LiB₂N₂H₁₁ (P2₁/c) was studied in r2SCAN+rVV10, where its electrons per atom (filled shells, B 2p) equals 2.5, its band centre from the valence band top (filled shells, B 2p) equals -2.66 eV, its electrons per atom (filled shells, N 2p) equals 4.3, its band centre from the valence band top (filled shells, N 2p) equals -5.44 eV, its electrons per atom (filled shells, H 1s) equals 0.8 and its band centre from the valence band top (filled shells, H 1s) equals -4.25 eV.
C₁₄H₁₇N₅OS₂Zn (P-1) was studied in r2SCAN+rVV10, where its electrons per atom (filled shells, N 2p) equals 3.7, its band centre from the valence band top (filled shells, N 2p) equals -4.14 eV, its electrons per atom (filled shells, H 1s) equals 0.7, its band centre from the valence band top (filled shells, H 1s) equals -5.65 eV, its electrons per atom (filled shells, S 3p) equals 4.3 and its band centre from the valence band top (filled shells, S 3p) equals -1.55 eV.
C₄H₆CuN₆S₂ (P2₁/c) was studied in r2SCAN+rVV10, where its electrons per atom (filled shells, H 1s) equals 0.6, its band centre from the valence band top (filled shells, H 1s) equals -8.05 eV, its electrons per atom (filled shells, S 3p) equals 4.4 and its band centre from the valence band top (filled shells, S 3p) equals -2.78 eV.
C₁₀H₅IO₃ (P-1) was studied in r2SCAN+rVV10, where its electrons per atom (filled shells, I 5p) equals 4.9 and its band centre from the valence band top (filled shells, I 5p) equals -1.63 eV.
C₁₄H₁₁IN₂S (P-1) was studied in r2SCAN+rVV10, where its electrons per atom (filled shells, S 3p) equals 3.9, its band centre from the valence band top (filled shells, S 3p) equals -2.78 eV, its electrons per atom (filled shells, I 5p) equals 4.9 and its band centre from the valence band top (filled shells, I 5p) equals -2.28 eV.
Within DFT (r2SCAN), RaAgF6 (R-3m) is found to have an electrons per atom (filled shells, Ag 4d) of 8.6, a band centre from the Fermi level (filled shells, Ag 4d) of -5.17 eV, an electrons per atom (filled shells, F 2p) of 5.6 and a band centre from the Fermi level (filled shells, F 2p) of -2.75 eV.
LaCo₄B₄ (P4₂/n) was studied in DFT (r2SCAN), where its electrons per atom (filled shells, B 2p) equals 2.6 and its band centre from the Fermi level (filled shells, B 2p) equals -4.40 eV.
Within DFT (r2SCAN), Sr₂Rh₃As₄ (P4mm) is found to have an electrons per atom (filled shells, Rh 4d) of 8.4, a band centre from the Fermi level (filled shells, Rh 4d) of -3.02 eV, an electrons per atom (filled shells, As 4s) of 1.7, a band centre from the Fermi level (filled shells, As 4s) of -11.50 eV, an electrons per atom (filled shells, As 4p) of 3.7 and a band centre from the Fermi level (filled shells, As 4p) of -3.72 eV.
Within r2SCAN+U, NiTiAsO6 (P-31c) is found to have an electrons per atom (filled shells, As 4p) of 1.1, a band centre from the valence band top (filled shells, As 4p) of -5.76 eV, an electrons per atom (filled shells, O 2p) of 4.9 and a band centre from the valence band top (filled shells, O 2p) of -2.96 eV.
Within DFT (r2SCAN), La6Ir3Au2 (C2/m) is found to have an electrons per atom (filled shells, Au 5d) of 9.6 and a band centre from the Fermi level (filled shells, Au 5d) of -5.05 eV.
Sr₃MgPtO₆ (R-3c) was studied in DFT (r2SCAN), where its electrons per atom (filled shells, Pt 5d) equals 7.6, its band centre from the valence band top (filled shells, Pt 5d) equals -3.71 eV, its electrons per atom (filled shells, O 2p) equals 5.2 and its band centre from the valence band top (filled shells, O 2p) equals -2.57 eV.
Within r2SCAN+rVV10, Tl₂SrNpS₄ (P2/m) is found to have an electrons per atom (filled shells, S 3p) of 4.7 and a band centre from the valence band top (filled shells, S 3p) of -2.30 eV.
KMgRhF6 (Imma) was studied in DFT (r2SCAN), where its electrons per atom (filled shells, K 3p) equals 6.0, its band centre from the valence band top (filled shells, K 3p) equals -12.60 eV, its electrons per atom (filled shells, Rh 4d) equals 7.0, its band centre from the valence band top (filled shells, Rh 4d) equals -1.97 eV, its electrons per atom (filled shells, F 2p) equals 5.7 and its band centre from the valence band top (filled shells, F 2p) equals -4.20 eV.
Within DFT (r2SCAN), La2Ag2Ti3O10 (I4/mmm) is found to have an electrons per atom (filled shells, Ag 4d) of 9.9, a band centre from the valence band top (filled shells, Ag 4d) of -1.40 eV, an electrons per atom (filled shells, La 5d) of 1.1, a band centre from the valence band top (filled shells, La 5d) of -3.10 eV, an electrons per atom (filled shells, La 4f) of 0.2 and a band centre from the valence band top (filled shells, La 4f) of -2.03 eV.
C₁₀H₂I₂O₂S₂ (P2₁/c) was studied in r2SCAN+rVV10, where its electrons per atom (filled shells, S 3p) equals 3.7, its band centre from the valence band top (filled shells, S 3p) equals -4.02 eV, its electrons per atom (filled shells, I 5p) equals 4.8 and its band centre from the valence band top (filled shells, I 5p) equals -2.13 eV.
Within DFT (r2SCAN), ScCoSn₃ (Cmmm) is found to have an electrons per atom (filled shells, Sn 5p) of 2.8 and a band centre from the Fermi level (filled shells, Sn 5p) of -3.27 eV.
MoNi₆Ga (P4/mmm) was studied in DFT (r2SCAN), where its electrons per atom (filled shells, Mo 4d) equals 5.3, its band centre from the Fermi level (filled shells, Mo 4d) equals -3.88 eV, its electrons per atom (filled shells, Ni 3d) equals 8.8, its band centre from the Fermi level (filled shells, Ni 3d) equals -2.40 eV, its electrons per atom (filled shells, Ga 4s) equals 1.3 and its band centre from the Fermi level (filled shells, Ga 4s) equals -7.87 eV.
Within r2SCAN+U, CaCdCoF₆ (P-31c) is found to have an electrons per atom (filled shells, Cd 4d) of 10, a band centre from the valence band top (filled shells, Cd 4d) of -6.39 eV, an electrons per atom (filled shells, Co 3d) of 7.1, a band centre from the valence band top (filled shells, Co 3d) of -2.04 eV, an electrons per atom (filled shells, F 2p) of 5.8 and a band centre from the valence band top (filled shells, F 2p) of -3.49 eV.
GeOF₂ (C2/m) was studied in r2SCAN+rVV10, where its electrons per atom (filled shells, F 2p) equals 5.5 and its band centre from the valence band top (filled shells, F 2p) equals -2.18 eV.
Within DFT (r2SCAN), MgHf₂FeIr₂Al₂ (P-4m2) is found to have an electrons per atom (filled shells, Hf 5d) of 3.3, a band centre from the Fermi level (filled shells, Hf 5d) of -2.82 eV, an electrons per atom (filled shells, Fe 3d) of 6.9, a band centre from the Fermi level (filled shells, Fe 3d) of -1.93 eV, an electrons per atom (filled shells, Ir 5d) of 8.0 and a band centre from the Fermi level (filled shells, Ir 5d) of -3.27 eV.
RbPdAlF6 (Pnma) was studied in DFT (r2SCAN), where its electrons per atom (filled shells, F 2p) equals 5.7 and its band centre from the valence band top (filled shells, F 2p) equals -4.21 eV.
NpPu₂F₁₁ (Ibam) was studied in r2SCAN+U, where its electrons per atom (filled shells, Pu 5f) equals 4.8, its band centre from the Fermi level (filled shells, Pu 5f) equals -2.19 eV, its electrons per atom (filled shells, F 2p) equals 5.5 and its band centre from the Fermi level (filled shells, F 2p) equals -5.21 eV.
Within DFT (r2SCAN), In4Sn3 (R-3m) is found to have an electrons per atom (filled shells, In 5s) of 1.3, a band centre from the Fermi level (filled shells, In 5s) of -4.93 eV, an electrons per atom (filled shells, In 5p) of 1.7, a band centre from the Fermi level (filled shells, In 5p) of -3.29 eV, an electrons per atom (filled shells, Sn 5s) of 1.4 and a band centre from the Fermi level (filled shells, Sn 5s) of -7.04 eV.
Within r2SCAN+U, Mg₂Ni(SeO₃)₂Cl₂ (C2/m) is found to have an electrons per atom (filled shells, O 2p) of 5.0 and a band centre from the valence band top (filled shells, O 2p) of -3.01 eV.